First-principles data

magnesium aluminium oxide spinel, under biaxial strain of -1.5% in the (001) plane | PBEsol+D3 | energy relative to the unstrained structure: 3.034 meV per atom | direction-averaged in-plane stress σ_ip (positive for tension): -3.498 GPa